At the r2SCAN+rVV10 level, BeGa2GeP4 (space group I-42m) shows a magnetic moment of 0.00 Bohr magnetons per atom.
At the PBE0 level, ordered Hf0.5Zr0.5O2 (space group Pmma) shows a magnetic moment of 0.00 Bohr magnetons per atom.
According to r²SCAN, LiIr2Ga2Sn (space group P6_3/mmc) has a magnetic moment of 0.00 Bohr magnetons per atom.
According to r²SCAN, Sr3Hg3Sb4 (space group P2/m) has a magnetic moment of 0.00 Bohr magnetons per atom.
According to r²SCAN, ZnAl3GeN5 (space group P222_1) has a magnetic moment of 0.00 Bohr magnetons per atom.
At the r2SCAN+U level, V2WO6 (space group Pbcn) shows a magnetic moment of 0.00 Bohr magnetons per atom.
At the r2SCAN+U level, K2NiO3 (space group Cmcm) shows a magnetic moment of 0.00 Bohr magnetons per atom.
At the HSE level, SrCaTa2O4N2 (space group P2_1) shows a magnetic moment of 0.00 Bohr magnetons per atom.
At the r²SCAN level, Cu3Sb (space group P6_3/mmc) shows a magnetic moment of 0.00 Bohr magnetons per atom.
At the r²SCAN level, Pa3SnN4 (space group P4/mmm) shows a magnetic moment of 0.00 Bohr magnetons per atom.
According to r²SCAN, Ca4YN3 (space group R-3m) has a magnetic moment of 0.00 Bohr magnetons per atom.
At the r²SCAN level, CsCr3S3 (space group Fmmm) shows a magnetic moment of 0.00 Bohr magnetons per atom.
At the r²SCAN level, Ti5Sn3 (space group P63/mcm) shows a magnetic moment of 0.00 Bohr magnetons per atom.
At the r²SCAN level, GaN (space group R3m) shows a magnetic moment of 0.00 Bohr magnetons per atom.
According to r2SCAN+U, Nb6V3O11 (space group C2) has a magnetic moment of 0.00 Bohr magnetons per atom.
At the r²SCAN level, LiBeF3 (space group C2/c) shows a magnetic moment of 0.00 Bohr magnetons per atom.
According to r²SCAN, WBO3 (space group R-3c) has a magnetic moment of 0.00 Bohr magnetons per atom.
According to GGA-PBEsol, PrNi2AlSi2 (space group Cmmm) (remark: 4f moments left out) has a magnetic moment of 0.00 Bohr magnetons per atom.
According to HSE, TbY3O6 (space group Ia-3) (remark: 4f moments left out) has a magnetic moment of 0.00 Bohr magnetons per atom.
At the r²SCAN level, Hf6Fe15Ga8 (space group Fm-3m) shows a magnetic moment of 0.81 Bohr magnetons per atom.
According to r2SCAN+rVV10, MgV2S4 (space group Pnnm) has a magnetic moment of 0.00 Bohr magnetons per atom.
According to r2SCAN+rVV10, AlSi4C4N (space group Pmc2_1) has a magnetic moment of 0.00 Bohr magnetons per atom.
At the r2SCAN+rVV10 level, Tl2O (space group R-3m) shows a magnetic moment of 0.00 Bohr magnetons per atom.
According to r²SCAN, SiO2 (space group P212121) has a magnetic moment of 0.00 Bohr magnetons per atom.
At the r2SCAN+D4 level, ZnGeS3 (space group Cm) shows a magnetic moment of 0.00 Bohr magnetons per atom.
According to r²SCAN, Ba2Pd2Au (space group Cmcm) has a magnetic moment of 0.00 Bohr magnetons per atom.
According to r²SCAN, HfTa2Sb (space group P4_2/mmc) has a magnetic moment of 0.00 Bohr magnetons per atom.
According to r²SCAN, AlBAs2 (space group I-42d) has a magnetic moment of 0.00 Bohr magnetons per atom.
According to HSE, LaAlTeO6 (space group P-6c2) has a magnetic moment of 0.00 Bohr magnetons per atom.
According to r²SCAN, BeSnP2 (space group Pna21) has a magnetic moment of 0.00 Bohr magnetons per atom.
According to r²SCAN, Ag6NiGe2O6 (space group P-31m) (remark: the magnetic order is undecided) has a magnetic moment of 0.13 Bohr magnetons per atom.
According to r²SCAN, ordered Ge0.5Si0.5 (space group P2_1) has a magnetic moment of 0.00 Bohr magnetons per atom.